1. LuVS4 (I41/amd): GGA-PBEsol formation energy -1.17 eV per atom